Ga4RhIr2 (I4/mmm, #139), Co_Rh, on 1 of 4 sublattice sites
functional: GGA-PBEsol
substitution energy: 0.84 eV